DFT results

| Formula | Space group | Case | Method | Remark | Result |
|---|---|---|---|---|---|
| Rh8MoTa | Cmmm | - | rMS-RPBEl | - | DOS within ~0.4 eV of EF 1.067 states/eV per atom |
| BiSr4Br5 (010) | C2/m | 9.2 Å thick film | HISS+SOC | doubtful: it includes the strain energy of another functional's geometry | surface energy σ 0.37 J m-2 |
| B8P2As2BiSb3 | Pm | - | DFT-HSE06 | - | average distance from Sb to its 4 nearest neighbors 2.213 angstrom; average distance from Bi to its 4 nearest neighbors 2.268 angstrom |
| CrTaB2 | Pm | - | DFT-PBEsol | - | DOS within ~0.4 eV of EF 0.542 states/eV per atom |
| CdTlFBr2 | P2_1/m | two-dimensional crystal, 2-layer-thick film | r²SCAN-L | - | CBM depth below vacuum 3.07 eV |
| SnCu2P2 | P-3m1 | - | SevenNet-0 (machine-learned potential) | - | atomic volume 17.3 Å³/atom |
| LaNi2In | P63/mmc | - | DFT-PBEsol | - | atomic volume 19.3 Å³/atom |
| Pt2RhB | Pmmn | neutral vacancy on the Pt sublattice, periodic cell with 32 atoms | DFT-r2SCAN | - | DOS within ~0.4 eV of EF 0.651 states/eV per atom |
| MnNb2Ta2 | I4/mmm | - | DFT-HSE06 | - | DOS within ~0.2 eV of EF 0.675 states/eV per atom |
| Al2NiTa (110) | P4/mmm | 4.0 Å thick film | r²SCAN+rVV10 | - | DOS within ~0.2 eV of EF 0.406 states/eV per atom |
| GaPdZr2 | P4/mmm | Al replacing Ga, dopant: Al, 25% | DFT-r2SCAN | - | unit cell dimension a 3.054 angstrom; lattice parameter c 7.890 angstrom; mean dopant–neighbour distance over the 12 closest atoms 2.982 angstrom; ΔV_atom/V_atom 0.329 % |
| double perovskite PtNiLa2O6 | - | neutral vacancy on the O sublattice (site 3 of 3), periodic cell with 40 atoms | PBEsol+DMFT | - | long-time d-shell moment in the paramagnet (maximum over sites) 1.827 μ_B; largest equal-time local magnetic moment of any d shell 1.885 μ_B |
| ZnAgHf | - | thin (11-20)-oriented layer, thickness ~9 Å, In replacing the outermost Ag atoms | HISS | - | theoretical bandgap energy 0.00 eV |
| In2Sc3Y2N7 | R3m | O replacing N (site 3 of 7), 1 of 21 replaced | DFT-r2SCAN | doubtful | substitution energy E_sub -2.86 eV |
| SiP2 | - | Se substituting for P (site 2 of 4) in a sheet, 1 in 32 | DFT-r2SCAN | doubtful | E_vac − EF 4.24 eV |
| GaZnBa (11-20) | P6_3/mmc | 10.9 Å thick film | TM | - | E_vac − EF 2.82 eV |